formula	symmetry	method	result
K$_4$La$_3$PaS$_8$	#166	r2SCAN+rVV10	formation energy -2.07 eV/atom
NaCaIrH$_6$	#216	r2SCAN meta-GGA	gap slope with pressure 17.7 meV/GPa; calculated gap slope with log volume -0.83 eV; calculated least direct gap slope with log volume -0.88 eV; hydrostatic bulk modulus 47.1 GPa
Na$_2$PdP	#63	r2SCAN meta-GGA	electrons per atom (filled shells, Pd 4d) 9.3; band centre from the Fermi level (filled shells, Pd 4d) -2.66 eV; electrons per atom (filled shells, P 3p) 4.2; band centre from the Fermi level (filled shells, P 3p) -2.12 eV
Sr$_3$Nd$_2$UAs$_6$	#12	r2SCAN+rVV10	nearest neighbours (U–As) 2.79 Å; nearest neighbours (Nd–As) 3.00 Å; nearest neighbours (Sr–As) 3.10 Å
Ba$_3$Cr$_2$H$_{12}$	#164	r2SCAN meta-GGA	largest spin moment within a sphere 2.08 μB
Co2MnS4	Fd-3m	r2SCAN meta-GGA	field gradient Vzz (Co) -1.83 ×10²¹ V/m²; field gradient's asymmetry (Co) 0.00; quadrupole coupling size (Co) 18.6 MHz; highest NQR line (Co) 3.98 MHz; field gradient Vzz (Mn) 0.00 ×10²¹ V/m²; field gradient Vzz (S) -0.86 ×10²¹ V/m²
TiCoCuIn	#216	r2SCAN meta-GGA	interband ε2 (3 eV) 15; interband ε2 (5 eV) 11
Cu$_9$In$_{11}$Se$_{20}$	#82	r2SCAN+rVV10	mean Bader basin volume (Cu) 15.6 Å³; mean Bader basin volume (In) 22.1 Å³; mean Bader basin volume (Se) 30.8 Å³
Zr$_3$Pd$_2$CuAl$_3$	#189	r2SCAN meta-GGA	interband ε2 (3 eV) 13; interband ε2 (5 eV) 12
La$_6$Ag$_3$Al	#11	r2SCAN meta-GGA	field gradient Vzz (Al) 0.55 ×10²¹ V/m²; field gradient's asymmetry (Al) 0.82; quadrupole coupling size (Al) 1.95 MHz; highest NQR line (Al) 0.532 MHz
LuCo$_6$Ge$_6$	#191	r2SCAN meta-GGA	electrons per atom (filled shells, Lu 5d) 2.6; band centre from the Fermi level (filled shells, Lu 5d) -4.13 eV; electrons per atom (filled shells, Lu 4f) 14; band centre from the Fermi level (filled shells, Lu 4f) -5.03 eV; electrons per atom (filled shells, Co 3d) 8.0; band centre from the Fermi level (filled shells, Co 3d) -1.94 eV
Sr2RhZrO6	C2/m	r2SCAN meta-GGA	magnetisation 0.090 T; spin polarisation at Fermi level -100 %
NpFe$_2$Si$_2$	#139	r2SCAN meta-GGA	unscreened plasma energy of free electrons 2.29 eV; lowest plasmon 16.80 eV; sunlight absorbed by an opaque piece 47 %; daylight through a 10 nm film 29 %; mean interband ε2 from 800 to 2500 nm 36
MgMn2(BO3)2	R-3	r2SCAN+U	volume 9.8 Å³/atom
Y$_2$PdZn$_3$Ga$_4$	#115	r2SCAN meta-GGA	volume 18.0 Å³/atom
LaAgZn$_2$	#62	r2SCAN meta-GGA	resistivity times mean free path along worst axis 22.3 ×10⁻¹⁶ Ω m²